Simulation summary

crystal, case, method, remark, "average reaction energy per adsorbate (uncoated surface and gas as reference, negative = favourable) [eV]", energy change per unit area on reaction of the gas with the uncoated surface (negative if energy is released) [eV/nm²]
bare (111)-oriented Cu2O surface, "ordered monolayer of the thiol C11H22S (R-SH → RS* + H*, R = undec-10-enyl, H* on a surface anion), surface density 3.23 molecules per nm², 1 in each cell", rev-vdW-DF2, not checked against measurements; a non-stoichiometric surface may be more stable; includes a rearrangement of the surface, -2.47, -8.0